Calculated properties

- lone Mo adatom on stepped Ir(111) at the B step (triangular microfacet): DFT-PBEsol (remark: the same calculation in r2SCAN+rVV10 missed its lab check on barriers; the adatom is metastable, as it's lower once it enters or rearranges the surface) downhill hopping barrier across the step, from the upper edge 0.663 eV, additional step-edge barrier for hopping down, taken as descent saddle energy minus terrace saddle energy 0.219 eV